r²SCAN+rVV10 gives the band of the Si-O stretch of OH bonded to Si (mixed with the bend of OH bonded to Si; motion of the slab's own bonds; the lower in wavenumber of 2 such; 3 modes per cell) at the reacting site before the step O-H* + Hf(MeCp)2Me(OMe) → O-Hf(MeCp)2Me* + MeOH on hydroxylated α-cristobalite SiO₂(101) (single silanols, 4.9 OH/nm²) (cell covering 1.6 square nanometres) (remark: not checked against measurements) an I_IR per cell (E ⊥ surface) of 350 km/mol.